DFT results

Formula  Space group  System  Functional  Electron affinity [eV]
GeSe2 (germanium diselenide)  I-42d  (110) surface plane, 12.8-Å-thick slab  DFT-LDA  4.82
Al2PAs  Pmn21  (100) surface, 7.9 Å film  HSEsol  4.22